Calculated properties

r2SCAN-D4//ωB97X-D3(BJ) predicts that the polar dissociation of an isolated GeCl₃(NC₄H₈) molecule to GeCl₂(NC₄H₈)⁺ and Cl⁻ by electron impact (ligand: pyrrolidino) (remark: not checked against measurements) has a minimum energy thermochemically required for the reaction at 0 K of 7.38 eV.
r2SCAN (VASP) predicts that Sb on As's site at the coherent twin boundary on (111) in cubic gallium(III) arsenide (F4̄3m, #216) (a rotation twin, charge 0) has a relaxation volume far from the fault of 11.4 Å3.
B2GP-PLYP-D3(BJ)//ωB97X-D3(BJ) predicts that the gas-phase dissociative electron attachment e⁻ + BMe2Br → BMeBr + CH3⁻ (remark: not checked against measurements) has a minimum energy thermochemically required for the reaction at 0 K of 4.43 eV.
r2SCAN+rVV10 gives the etch step (*Si)3SiH + H2O2(g) → (*Si)3Si(OH) + H2O(g) (H2O2 replacing H) on Si(111), with one H on each top Si atom (1.15 nm² cell) a zero-point contribution to the reaction energy with reactants and products both at infinite separation of 0.02 eV.
optB88-vdW//rev-vdW-DF2 gives the reaction ring-C6* → chain-C6* on Ru(0001) (chain-C6: a chain of bare carbon atoms, ring-C6: a ring of bare carbon atoms) (remark: not checked against measurements) a reaction energy E_rxn, non-interacting separate adsorbates of -0.52 eV.
optB88-vdW//r2SCAN+rVV10 gives the reaction [C5H7O2]* + Hf(NMe2)4 → NMe2* + [C5H7O2]Hf(NMe2)3* (Hf(NMe2)4 = tetrakis(dimethylamido)hafnium) at a full inhibitor layer of acetylacetone (enol) (bound by Hacac + OH* → C5H7O2* + H2O; 3.6 per nm²), less one molecule per cell, on amorphous Al2O3 with 7.2 OH per nm² (1.11 nm² cell) (remark: not checked against measurements; one patch of a glass that a learned potential made; the slab has a lower form) an adsorbed-product state energy with respect to the isolated reactants of 0.06 eV.
HSE06//r2SCAN+rVV10 predicts that a rearranged form of fluorinated β-Ga2O3(010), with terminal F and bridging F, after adsorbing 4.4 HF per nm² (1.37 nm² cell) (remark: a rebuilt layer, which a real surface needn't reach) has a valence band maximum of the slab's upper half relative to vacuum of -9.13 eV and a lowest unoccupied state in the upper half of the slab, referenced to the vacuum level of -4.49 eV.
r2SCAN+rVV10 gives the reaction Si-C + HF → Si-F + H-C of one molecule with one Si-C bond in organosilicate glass (SiCOH) with CH2 as a quarter of its bridges (modelled as Si32C16O48H32) (at one 1.86 Å bond picked as typical, with the attacked Si bonded to 2 O and 2 C, and the leaving C to 2 H and 2 Si at angles of 107°, 110° and 115° to the bond, with the molecule beside it, before it reacts) (remark: the glass is a bond-switching model) a net atomic charge on the attacked Si (Bader) of 3.04 e, a net Bader charge on the departing C of -1.44 e, a q_Bader(F of the molecule) of -0.80 e and a net atomic charge of the transferred H from Bader analysis of 0.74 e.
r2SCAN with semicore states gives an In atom (bonded to 5 O at 2.06 to 2.37 Å) in amorphous InGaZnO4 of low density (4.75 g/cm³) (defect-free, quenched sample 6) (remark: such values missed their lab check, which had only other elements; a learned potential made the glass) a quadrupole coupling constant C_Q of ¹¹⁵In of -188 MHz.
LDA gives a bilayer of α-In2Se3 (fourfold side down) on α-In2Se3 (fourfold side up) in AcBbA AbBcA stacking (under a vertical pressure of 8 GPa, sites lettered from the bottom, anions in capitals) (remark: not checked against measurements; a layer's own planes slip at some shifts, so it may keep its form only by symmetry; the stacking is a saddle in r2SCAN+rVV10 once the layers' own planes may shear) an energy (enthalpy) relative to AcBbA BcCaB stacking of 635.53 meV per unit cell and a spacing of the atomic planes bounding the van der Waals gap of 3.112 Å.
HSE06 on r2SCAN geometries gives an O atom (bonded to 3 In and 1 Ga at 1.96 to 2.35 Å) in non-crystalline In–Ga–Zn oxide with [In]:[Ga]:[Zn] = 2:1:1 (defect-free, quenched sample 1) (remark: such values missed their lab check; a learned potential made the glass) a nuclear quadrupole coupling constant C_Q of ¹⁷O of 3.74 MHz.
CCSD(T) with measured sublimation enthalpies and rev-vdW-DF2's formation energy of the solid predicts that the reaction TiCpCl3(g) + 15/2 [AlH(CH3)2]2(g) → Al3Ti(s) + AlCp(g) + 10 Al(CH3)3(g) + AlCl3(g) + 15/2 H2(g) has an enthalpy of reaction at 298 K of 5.29 eV.
r2SCAN gives F trapped at a vacancy in cubic molybdenum (Im3̄m, #229) (F next to 5 Mo, including the vacancy's formation, F taken from F2 gas) (remark: not checked against measurements) a solution energy without ZPE correction of 1.05 eV and a heat of solution with zero-point correction of 1.06 eV.
r2SCAN+rVV10 gives an O atom (bonded to H and O, and to Si of the surface; donating an H bond to O) of intact adsorbed H2O2 on amorphous SiO₂ after drying, with 1.4 free OH/nm² and exposed, strained Si centers (coverage 0.69 per nm²) (remark: one small patch, and a learned potential made the glass; the surface is metastable, as it has a lower form) a r(O-H) of 1.01 Å, a bonded O–O distance of 1.46 Å, an O–Si bond length to the surface of 1.82 Å, a H···O hydrogen-bond length (as donor) of 1.62 Å and a height h above the top non-H atom of the adsorbate-free slab of 0.2 Å.
LAK on r2SCAN geometries predicts that an O atom (neighbours Zn at 1.88 Å (which has 4 O), Zn at 1.92 Å (4 O), In at 2.27 Å (6 O), Zn at 2.47 Å (4 O); 2.57 Å from the defect) at an O vacancy holding one H (charge -1; as H on metal; the missing O was bonded to 4 Zn; nearest metals Zn at 1.1 Å, Zn at 1.6 Å, Zn at 2.2 Å, Zn at 3.2 Å and Zn at 3.3 Å) in amorphous In-Ga-Zn oxide (In:Ga:Zn = 1:1:4) (remark: such values missed their lab check; a learned potential made the glass; metals trap two of the electrons, and in HSE06 such forms are almost never as stable as charge +1; includes a lasting rearrangement of the glass) has a nuclear quadrupole coupling constant C_Q of ¹⁷O of -1.06 MHz and a quadrupolar asymmetry of 0.41.
rev-vdW-DF2 gives the reaction Al(acac)(CH3)* → Al(CH3)* + acac* on Co(0001) (acac: acetylacetonate) (remark: this method puts whole depositions too far uphill) a reaction energy E_rxn, non-interacting separate adsorbates of 0.80 eV.
PBEsol (partly with r2SCAN force constants) predicts that zinc-blende indium(III) phosphide has a maximum phonon frequency of 10.2 THz, an orientation-averaged slow shear wave velocity of 2.43 km s⁻¹, an angle-averaged fast transverse acoustic (FTA) wave speed of 2.86 km s⁻¹ and a compressional wave speed averaged over propagation directions of 4.87 km s⁻¹.
r2SCAN ΔSCF predicts that a hydroxyl's O at interstitial H (charge +1) in non-crystalline In–Ga–Zn oxide with [In]:[Ga]:[Zn] = 1:4:1 (remark: a learned potential made the glass; some sites include a lasting rearrangement of the glass) has an O 1s XPS BE shift variability between sites (1 SD, n = 8) of 0.41 eV.
r2SCAN+rVV10 on rev-vdW-DF2 geometries gives an ordered monolayer of the thiol C2H6S (R-SH → RS* + ½ H2, R = ethyl) on bare Ta(110) surface (4.35 molecules per nm², 1 per cell) (remark: this kind of calculation missed its lab check; such changes were mostly too negative) a work function change upon coating of -2.56 eV.
HSE06 gives vanadium at the Y position in bixbyite yttrium(III) oxide (on the 24d site with 6 O neighbours at a mean 2.28 Å) (remark: a further charge may be stable; this method missed its lab check) a minimum stable charge q_min of -1 e.
B3LYP-D4/C-PCM with no outer waters gives [Ru(C₅H₇O₂)(H₂O)₄]⁺ dissolved in water (octahedral, singlet, ligand bound by 2 carbonyl O; ligand, in any protonation state: acetylacetonate) (remark: a structure keeps a stray imaginary mode) an O-H bond distance (most positive H) of 0.972 Å, a vibrational zero-point energy of 558.6 kJ mol⁻¹ and a coordination number of Ru of 6.
LDA predicts that vacancy-compensated Gd-doped Pca2₁ Hf₀.₅Zr₀.₅O₂, Gd on 6.25% of cation sites and vacancies on 1.56% of O sites (clamped to the polar phase's (001) plane at 0% biaxial strain, in its own lowest orientation, one quasi-random Hf15Zr15Gd2O63 cell) (remark: not checked against measurements) has an energy relative to the polar orthorhombic Pca2_1 film of 0.0 meV per formula unit.
r2SCAN-D4//ωB97X-D3(BJ) predicts that the gas-phase electron-impact dissociative ionization ZnCl(NiPr₂) + e⁻ → Cl⁺ + Zn(NiPr₂) + 2e⁻ (remark: not checked against measurements) has a minimum energy thermochemically required for the reaction at 0 K of 17.67 eV.
r2SCAN+rVV10 predicts that Sc-substituted wurtzite GaN (50% cation-site substitution) ((0001) film at -3% biaxial strain, one quasi-random Ga24Sc24N48 cell, single domain) (remark: not checked against measurements) has a piezoelectric coefficient e33 of 1.37 C/m2, a piezoelectric coefficient e31 of -0.66 C/m2, a piezoelectric coefficient e15 of -0.37 C/m2 and an e31,f of -1.47 C/m2.